Calculated properties

1. AsCu3S4 [P-43m], +2.4% equibiaxial strain in (001): rMS-RPBEl density of states within about 0.2 eV of the Fermi energy 0.347 states/eV per atom, E_strain 5.768 meV per atom, mean biaxial stress (tension positive) 2.269 GPa
2. TiAlH6 [R-3]: HSE06 (remark: doubtful: a missing or small moment may come from starting with too little spin, or none) density of states within about 0.2 eV of the Fermi energy 0.280 states/eV per atom
3. GeHf2Sb3 [P-4m2]: HSE06 density of states within about 0.2 eV of the Fermi energy 0.254 states/eV per atom
4. PbSiSn2 [P-6m2], -2% uniaxial strain parallel to [0001]: LDA (remark: doubtful) density of states within about 0.2 eV of the Fermi energy 0.186 states/eV per atom